| Crystal | Symmetry | Functional | Remark | Result |
|---|---|---|---|---|
| HgAlSCl | P3m1 | rVV10 | - | hole mass (harmonic mean over directions) 0.610 m_e; shear modulus (Hill average) 10.90 GPa; Young's modulus (Hill average) 28.16 GPa; elastic constant C11 64.32 GPa; elastic constant C12 19.81 GPa |
| TlPN2 | Fd-3m | DFT-r2SCAN | doubtful | hole mass (harmonic mean over directions) 0.730 m_e |
| Ga4AlP2As3 | R3m | DFT-PBEsol | - | hole mass (harmonic mean over directions) 0.146 m_e; shear modulus (Hill average) 45.74 GPa; Young's modulus (Hill average) 114.3 GPa; elastic constant C11 145.3 GPa; elastic constant C12 45.80 GPa |
| BaCdBiH | P3m1 | r2SCAN-L | - | hole mass (harmonic mean over directions) 0.131 m_e |
| Ba5SeS3Te | Cm | DFT-r2SCAN | doubtful | hole mass (harmonic mean over directions) 0.593 m_e |
| Al5P4As | I-4 | DFT-r2SCAN | - | hole mass (harmonic mean over directions) 0.347 m_e |
| HgZnSSe | Cm | DFT-r2SCAN | - | hole mass (harmonic mean over directions) 0.200 m_e |
| YSi2TaSe8 | I-4m2 | DFT-PBEsol | doubtful: the gap is so narrow that the bands may be inverted | hole mass (harmonic mean over directions) 0.876 m_e |